Within PET-OMat-S (machine-learned potential), N6 Nb1 Ta2 V3 (P-6) is found to have a bulk elastic modulus of 297 GPa.

Within DFT-PBE, a neutral Sr vacancy in cubic Laves phase SrPd2 (Fd-3m) (24-atom cell, Pd-rich) is found to have a defect formation energy of -0.23 eV.

A P-for-S substitution in Ga4 S1 Se1 Te2 (P3m1) (substituted fraction x = 1/4) was studied in DFT (LDA) (remark: doubtful), where its total magnetization of the cell equals 0.099 μB and its maximum local spin moment equals 0.021 μB.

Within PBE+D3, CsKBr2 (P4/mmm) is found to have an atomic volume of 37.9 Å^3/atom.